Computed values

α-cristobalite SiO2(101) with 4.9 single silanols per nm², etch step (*O)3Si(OH) + HF(g) + H2O(g) → (*O)3SiF + H2O(g) + H2O(g) (HF replacing OH, with H2O as the proton's relay), 1.63 nm² cell
functional: transition-state theory on ωB97M-V//r²SCAN+rVV10
remark: r2SCAN+rVV10 missed its lab check on barriers; a lower path may exist
log10 of the rate constant of crossing the barrier in s⁻¹ (from the adsorbed state, 25 °C): -4.9
log10 of the rate constant of crossing the barrier in s⁻¹ (from the adsorbed state, 250 °C): 3.3
log10 of the rate constant of crossing the barrier in s⁻¹ (from the adsorbed state, 600 °C): 7.8